crystal & symmetry & system & functional & result & experimental value \\
\hline
ZrSnS2Se2 & - & sheet, +0.5% biaxial strain in its plane & PBEsol & DOS within ~0.2 eV of EF 0.157 states/eV per atom; energy relative to the unstrained structure 0.401 meV atom⁻¹; mean in-plane stress (σxx + σyy)/2 (negative in compression) 0.366 N/m & - \\
Al3ReZr3Si2 & P-62m & - & PBEsol & DOS within ~0.2 eV of EF 0.554 states/eV per atom & - \\
MgAuNb & P63/mmc & - & SCAN & DOS within ~0.2 eV of EF 0.769 states/eV per atom & - \\
Pd5In & Cmmm & +3.6% shear strain between [010] and [100] & r2SCAN & DOS within ~0.2 eV of EF 0.837 states/eV per atom; energy relative to the unstrained structure 5.116 meV atom⁻¹; shear stress component 2.891 GPa & - \\
Al4NiRh3 & P4/mmm & - & r2SCAN & DOS within ~0.2 eV of EF 0.368 states/eV per atom; G_VRH 96.33 GPa; Hill-averaged Young's modulus 249.7 GPa; elastic modulus C11 308.7 GPa; elastic modulus C12 138.4 GPa; elastic modulus C13 166.9 GPa & - \\
NbPt2S3Se3 & Cm & - & rev-vdW-DF2 & DOS within ~0.2 eV of EF 0.229 states/eV per atom & - \\
PuGaSn & P6/mmm & - & AM05 & DOS within ~0.2 eV of EF 2.067 states/eV per atom; DOS spin polarization near EF 76.22 %; maximum spin magnetic moment on a single atom 5.304 μ_B & - \\
NiLa2O4 & I4/mmm & under biaxial strain of +2% in the (001) plane & rVV10 & DOS within ~0.2 eV of EF 0.197 states/eV per atom; DOS spin polarization near EF -46.99 %; maximum spin magnetic moment on a single atom 1.212 μ_B & unstrained NiLa2O4 (phase not stated): ordered moment 1.68 μB (for Ni, neutron diffraction) \\
CuAsS4 & C2/m & - & r²SCAN+D3(BJ) & DOS within ~0.2 eV of EF 0.225 states/eV per atom & - \\
GaZnV & P63/mmc & - & PBEsol & DOS within ~0.2 eV of EF 0.625 states/eV per atom; DOS spin polarization near EF 43.72 %; maximum spin magnetic moment on a single atom 0.972 μ_B & - \\
Nb2SiC & P63/mmc & under biaxial strain of +2% in the (0001) plane & OFR2 & DOS within ~0.2 eV of EF 0.330 states/eV per atom; energy relative to the unstrained structure 8.261 meV atom⁻¹; ⟨σ∥⟩ (tension positive) 5.204 GPa & - \\
WSn2S6 & C2/m & - & rev-vdW-DF2 & DOS within ~0.2 eV of EF 0.527 states/eV per atom & - \\